DFT results

TASK run on H interstitial at the SiO2/Si0.75Ge0.25(001) interface (Si0.75Ge0.25 strained to Si), 0.6 Å inside a-SiO2 from interface 1, Si coordination number 1 (q = +1) and 1 (q = -1) (remark: one site in one model; shallow levels aren't counted; includes a wider rearrangement of the stack; its rebonding leaves an atom further out short of a bond) finished: equilibrium charge state with EF = E_VBM of Si0.75Ge0.25 = 1 e, stable charge state at the CBM of Si0.75Ge0.25 = 0.00 e
TASK run on N on Si's site near the interface of pseudomorphic Si0.75Ge0.25 on Si(001), 2.4 Å into the Si0.75Ge0.25 from interface 1, at a site bonded to 4 Si (remark: one site in one model; shallow levels aren't counted) finished: equilibrium charge state with EF = E_VBM of Si0.75Ge0.25 = 0.00 e, stable charge state at the CBM of Si0.75Ge0.25 = -1 e